Simulation summary

Compound; System; Functional; Remark; Lowest segregation energy, referenced to a substitutional site in bulk RhAl (negative values favour segregation) [eV]
Σ5 (310)[001] symmetric tilt coincidence-site-lattice boundary in CsCl-type RhAl with S occupying the Al site; one impurity atom per 0.84 nm²; PBEsol; not checked against measurements; -1.83